{"compound": "otherwise H-covered Si(110)", "system": "reaction Si2H5* → SiH* + SiH4(g) (elimination from an adsorbed fragment; the group's SiH3 leaves with one of its own H atoms) at two bonded surface atoms (Ge-Si2H5 and Ge-H), 1.25 nm² cell", "method": "ωB97M-V//r²SCAN+rVV10 with a CCSD(T) cluster correction", "remark": "not checked against measurements", "reaction energy (to the separated products) [eV]": 2.20}
{"compound": "pristine Co(0001)", "system": "reaction HfCp(OMe)3 → Hf(OMe)3* + C5H5* (HfCp(OMe)3 = (cyclopentadienyl)trimethoxohafnium), 0.84 nm² supercell", "method": "optB88-vdW//r²SCAN+rVV10", "remark": "not checked against measurements", "reaction energy (from the separated reactants to the adsorbed products, with the surface annealed) [eV]": -2.51}